At the DFT-PBEsol level, K3La2TbS6 in C2/m shows an enthalpy of formation of -1.92 eV atom⁻¹.
According to PET-MAD-S 1.6 (machine-learned potential), LiCaP in P4/nmm has an atomic volume of 19.2 Å3/atom.